With hybrid DFT (HSE06), we obtain for monoclinic Zn3HgS4 [Cm] (at 1.5 GPa) a d_max from Hg to its first coordination shell of 2.511 angstrom and a volume strain ε_V of -2.041 %.

With optB88-vdW, we obtain for orthorhombic AgPtRu2 [Pmmm] an atomic volume of 15.3 Å3/atom.

With DD-PBE0, we obtain for monoclinic AuAg2K3Cl6 [C2/m] a calculated VBM–CBM gap of 7.24 eV.

Calculations on monoclinic La2Gd2ON3 [Pm] with BEEF-vdW yield a calculated VBM–CBM gap of 0.00 eV.